Simulation summary

Formula  Space group  Theory  Formation energy [eV/atom]
Sr$_{2}$Mg$_{12}$Pt$_{7}$  #174  r2SCAN meta-GGA  -0.76
Ag$_{24}$InSn$_{7}$  #44  r2SCAN meta-GGA  0.01
InAl$_{2}$N$_{3}$  #36  HSE06 hybrid DFT  -0.97
BeGeN2  Pca21  r2SCAN meta-GGA  -0.66